Simulation summary

crystal & symmetry & system & theory & remark & electronic density of states near the Fermi level (within about 0.2 eV) [states/eV per atom] \\
\hline
Ga2PdRu(110) surface & Fm-3m & slab thickness = 6.4 Å & BEEF-vdW & doubtful & 0.571 \\
GaZr2C MAX phase & - & - & EV93 & - & 0.341 \\
Ba3Zn4Ge2 & C2/m & (010) surface, 8.8 Å film & SOGGA & - & 0.675 \\
PtZrGe(010) surface & Pnma & slab thickness = 5.9 Å & DFT-r2SCAN & - & 0.719 \\
Sr2Au3Ag & Cm & (010) surface, 4.7 Å film & DFT-r2SCAN & - & 0.295 \\
SnAu3Mg2Sr3(010) surface & Amm2 & slab thickness = 13.5 Å & HSE03 & - & 0.561 \\
Pt4La3Ge2(010) surface & C2/m & slab thickness = 8.6 Å & DFT-r2SCAN & - & 0.703 \\
ZnPt2Ge2 & - & (11-20)-cut slab, thickness ≈ 9 Å, indices referred to the ordered cell & HISS & - & 0.206 \\